Simulation summary

Boltzmann equation in PET-MAD, on a structure that the potential relaxed and DFT didn't gives LiCaAlSb2 (P3m1) (temperature: 300, grain: 50) a direction-averaged lattice thermal conductivity at 300 K from the phonon BTE with a machine-learning interatomic potential of 5.65 W/(m K), a κ<sub>L</sub> along the highest-κ<sub>L</sub> direction (BTE, MLIP, 300 K) of 6.34 W/(m K), a lowest directional lattice thermal conductivity at 300 K from the Boltzmann transport equation with a machine-learning interatomic potential of 4.27 W/(m K), a κ<sub>ph</sub> anisotropy ratio (max/min, 300 K, MLFF + BTE) of 1.48, an orientation-averaged phonon thermal conductivity at 300 K excluding phonon-isotope scattering (BTE with MLIP force constants) of 5.75 W/(m K) and a MLIP-predicted mean relative line width of the phonon modes at 300 K from the Peierls-Boltzmann equation of 1.06 %.

DFT (r2SCAN) predicts that AgHgZnInSeS<sub>3</sub> (#1) has a density ρ of 5.67 g/cm^3, an E<sub>compound</sub> − E<sub>competing</sub> phases of 41 meV/atom and a crystal binding energy relative to isolated atoms of 2.88 eV per atom.